calcium magnesium manganese selenide CaMg2MnSe4 [Fmmm], Bi_Se (next to 1 Ca, 4 Mg and 1 Mn), 1 in 16 by PBEsol+U → net μ_spin per cell 1.001 μB, highest spin moment of any atom 4.547 μB
copper metasilicate (CuSiO3) [Pmma], Sn_Si, 1 in 6 by rVV10 (remark: not the ground state; doubtful: two programs disagree under rVV10) → net μ_spin per cell 6 μB
Sr3Mg2Au3Sn intermetallic [Amm2] by DFT-PBEsol → cell volume per atom 25.5 Å³ per atom
BaNi2Al9 intermetallic [P6/mmm], Zn_Ni, 1 in 4 by LAK → DOS within ~0.4 eV of E_F 0.382 states/eV per atom
Ir4Rh intermetallic [R-3m] by HSE12s → DOS within ~0.2 eV of E_F 0.755 states/eV per atom
lithium zinc germanate (Li2ZnGeO4) [Pmn2_1], (110) face, 8.2 Å film by DFT (r2SCAN) → calculated lowest direct bandgap 3.741 eV
ordered In0.5Al0.5N [Pmn2_1] by DFT (r2SCAN) → calculated maximum bandgap in the neighbourhood of the Fermi energy 1.464 eV, calculated E_LUMO − E_HOMO 1.464 eV [measured: In0.5Al0.5N (alloy, wurtzite, P63mc): optical gap 2.56 eV (film, sputtered on sapphire, degenerate n-type 10^20-10^21 cm-3, Burstein-Moss shifted)]
BiSeBr, Sb substituting for Se in a sheet, 1 in 12 by DFT (LDA) (remark: doubtful) → vacuum work function 5.97 eV
BiInSb6Te12 [P1], neutral Te vacancy (site 1 of 12), 40-atom cell, from the pure elements by rVV10 → defect formation energy 1.55 eV
two-layer pseudowollastonite (calcium metasilicate), Sb_Si (site 1 of 2), 1 in 6 by DFT-PBEsol → calculated E_LUMO − E_HOMO 0.556 eV
Zn7Se5Te2 [R3m], Se_i^0, 42-atom cell, from the pure elements by DFT (r2SCAN) → defect formation energy 1.93 eV
ordered AgIn0.5Al0.5Te2 [I-4], Pb_Ag (site 1 of 2), 1 in 10 by DFT (r2SCAN) → a-axis length 6.507 Å, c-axis lattice parameter 12.59 Å, average of the 4 shortest interatomic distances from the doping site 3.112 Å, change in average atomic volume 2.941 %